First-principles data

We ran optB88-vdW//rev-vdW-DF2 on the reaction CH2OH* → HCHO* + H* on Rh(100) (remark: the same calculation in rev-vdW-DF2 missed its lab check) and found that its Ea from the adsorbed reactant is 0.61 eV.

We ran BEEF-vdW on rescaled rev-vdW-DF2 geometries on outward diffusion of P at the Si-terminated C49-TiSi2(021) surface (axes a < c < b, 1.2 P atoms/nm², from its most stable site 2.37 to 4.73 Å deep to that up to 2.37 Å deep) (remark: not checked against measurements; the real surface would probably be partly covered by its own adatoms; metastable, as a structure with a displaced host atom lies over 1 eV lower; a lower minimum on the inner side makes the barrier from there higher; the saddle leads to a state with a displaced host atom; not the effective barrier, as the route passes a lower minimum that would trap the atom) and found that its ETS − EIS without zero-point energy is 0.06 eV.